Calculations on Ga4SeS3 [C2/m, no. 12] (ordered, space group C2/m, 44% unlike pairs) with r²SCAN+D3(BJ) yield a formation energy per atom of -0.78 eV atom⁻¹.

With PBEsol+D3, we obtain for AuBiS2 [R-3m, no. 166] (remark: doubtful: it includes the strain energy of another functional's geometry) a formation energy per atom of -0.21 eV atom⁻¹.

Calculations on Cr4TlGa [P4/nmm, no. 129] with PBEsol (remark: doubtful) yield a formation energy per atom of 0.25 eV atom⁻¹.

With rMS-RPBEl, we obtain for ZrTiV3Pt [R3m, no. 160] (remark: doubtful: it includes the strain energy of another functional's geometry) a formation energy per atom of -0.44 eV atom⁻¹.

With PBEsol, we obtain for SrPb2Te3 [P-3m1, no. 164] a formation energy per atom of -0.81 eV atom⁻¹.

With MACE-MPA-0 (machine-learned potential), we obtain for Zr2Si3C5 [I-4m2] a formation energy per atom of -0.07 eV atom⁻¹.

With SevenNet-l3i5 (machine-learned potential), we obtain for Au6In2Sb [C2/m, no. 12] a formation energy per atom of -0.09 eV atom⁻¹.

With r²SCAN+D3(BJ), we obtain for SrPtCl6 [R-3m, no. 166] a formation energy per atom of -1.47 eV atom⁻¹.

Calculations on Mo3Au [Pm-3n, no. 223] with PET-OMat-S (machine-learned potential) yield a formation energy per atom of 0.16 eV atom⁻¹.

Calculations on Zr4N4AtI3 [P-1, no. 2] with SOGGA (remark: doubtful: it includes the strain energy of another functional's geometry) yield a formation energy per atom of -1.55 eV atom⁻¹.

Calculations on Y2Co2O5 [P42/m, no. 84] with optB88-vdW (remark: doubtful: it includes the strain energy of another functional's geometry) yield a formation energy per atom of -2.72 eV atom⁻¹.

With r2SCAN, we obtain for Hf2CBi [P63/mmc] a formation energy per atom of -0.69 eV atom⁻¹.

With PET-OMAD-S (machine-learned potential), we obtain for ZrPt7 [Fm-3m, no. 225] a formation energy per atom of -0.51 eV atom⁻¹.

Calculations on TaMoSi2C4 [P3m1, no. 156] with PBEsol yield a formation energy per atom of 0.21 eV atom⁻¹.

With BEEF-vdW, we obtain for BaBi2 [Fd-3m, no. 227] a formation energy per atom of -0.55 eV atom⁻¹.

With r2SCAN, we obtain for Co8Fe4Si3Ge [Pm-3m, no. 221] a formation energy per atom of -0.39 eV atom⁻¹.

Calculations on epsilon-titanium monoxide with MACE-MPA-0 (machine-learned potential) yield a formation energy per atom of -2.52 eV atom⁻¹. In the lab, TiO (phase not stated) shows a formation enthalpy of -543 kJ/mol, or -2.81 eV/atom (298 K).

With MACE-MPA-0 (machine-learned potential), we obtain for Cd7Se3Te4 [R3m, no. 160] a formation energy per atom of -0.54 eV atom⁻¹.

With PET-MAD-S 1.6 (machine-learned potential), we obtain for CdPt4PdSb [P4/mmm, no. 123] a formation energy per atom of -0.34 eV atom⁻¹.

With PET-OMat-S (machine-learned potential), we obtain for Pt2Ni3CuAl6 [Amm2, no. 38] a formation energy per atom of -0.68 eV atom⁻¹.

Calculations on C4Br6 [C2/m, no. 12] with r²SCAN+rVV10 (remark: doubtful: it includes the strain energy of another functional's geometry) yield a formation energy per atom of 0.26 eV atom⁻¹.

With MACE-MPA-0 (machine-learned potential), we obtain for Ge2HfZrO6 [Pm, no. 6] a formation energy per atom of -2.61 eV atom⁻¹.

With HSE06, we obtain for HfNbSe2Te2 [C2/m, no. 12] (remark: doubtful: it includes the strain energy of another functional's geometry) a formation energy per atom of -0.96 eV atom⁻¹.

With PBEsol, we obtain for Pb3SiO [Pm-3m, no. 221] a formation energy per atom of -0.07 eV atom⁻¹.